Simulation summary

crystal  space group  method  DMC correction to the cohesive energy [eV/atom]
Ba(BrO3)2·H2O  C2/c  diffusion Monte Carlo on cohesion (with LDA's fixed nodes, against r²SCAN)  -0.07
SrAs2S4  P1  diffusion Monte Carlo on cohesion (with LDA's fixed nodes, against r²SCAN)  -0.05
Y2O2Te  I4/mmm  diffusion Monte Carlo on cohesion (with LDA's fixed nodes, against r²SCAN+rVV10)  -0.11
Ba3AlP3  Cmce  diffusion Monte Carlo on cohesion (with LDA's fixed nodes, against r²SCAN)  -0.06
calcite-type ScBO3  R-3c  diffusion Monte Carlo on cohesion (with LDA's fixed nodes, against r²SCAN)  -0.03
CaB2C2  I4/mcm  diffusion Monte Carlo on cohesion (with LDA's fixed nodes, against r²SCAN)  -0.14
rock-salt SrO  Fm-3m  diffusion Monte Carlo on cohesion (with LDA's fixed nodes, against r²SCAN)  -0.13
Li4BaAs2  R-3m  diffusion Monte Carlo on cohesion (with LDA's fixed nodes, against r²SCAN+rVV10)  -0.08
NaBS2  R-3c  diffusion Monte Carlo on cohesion (with LDA's fixed nodes, against r²SCAN+rVV10)  -0.16
Ba2S3  C2/m  diffusion Monte Carlo on cohesion (with LDA's fixed nodes, against r²SCAN+rVV10)  -0.24
CaTe3O8  C2/c  diffusion Monte Carlo on cohesion (with LDA's fixed nodes, against r²SCAN)  -0.27
Sr6ZrO8  Fm-3m  diffusion Monte Carlo on cohesion (with LDA's fixed nodes, against r²SCAN)  -0.07
Na3BeH5  I4/mcm  diffusion Monte Carlo on cohesion (with LDA's fixed nodes, against r²SCAN)  -0.02
NaCN2H  Pbcm  diffusion Monte Carlo on cohesion (with LDA's fixed nodes, against r²SCAN+rVV10)  -0.04
AlSI  Pca2_1  diffusion Monte Carlo on cohesion (with LDA's fixed nodes, against r²SCAN)  0.04
hexagonal Y2O2S  -  diffusion Monte Carlo on cohesion (with LDA's fixed nodes, against r²SCAN)  0.10
BaBS3  P1  diffusion Monte Carlo on cohesion (with LDA's fixed nodes, against r²SCAN)  -0.07
Sc2S3  Fddd  diffusion Monte Carlo on cohesion (with LDA's fixed nodes, against r²SCAN)  -0.12
RbLiO  Pnma  diffusion Monte Carlo on cohesion (with LDA's fixed nodes, against r²SCAN)  0.09
Sr2NI  R-3m  diffusion Monte Carlo on cohesion (with LDA's fixed nodes, against r²SCAN)  0.02
margarite (CaAl4Si2O10(OH)2)  -  diffusion Monte Carlo on cohesion (with LDA's fixed nodes, against r²SCAN)  -0.02
Rb2S  Pnma  diffusion Monte Carlo on cohesion (with LDA's fixed nodes, against r²SCAN)  0.09
beta-B2O3  Cmc21  diffusion Monte Carlo on cohesion (with LDA's fixed nodes, against r²SCAN)  0.00
MgO  Fm-3m  diffusion Monte Carlo on cohesion (with LDA's fixed nodes, against r²SCAN)  -0.09